Computed values

When a sheet of SnSSe (-2.4% uniaxial strain along a shortest lattice vector) is calculated with HSE06@PBE (remark: doubtful), the E_vac − E_CBM is 5.2 eV.
We ran PBEsol on a sheet of ordered ZrSe1.5Te0.5 and found that its E_vac − E_CBM is 5.5 eV.
We ran r2SCAN on a sheet of SbInSeTe2 (remark: doubtful) and found that its E_vac − E_CBM is 4.3 eV.
We ran HSEsol on a sheet of TiS3 and found that its E_vac − E_CBM is 4.8 eV.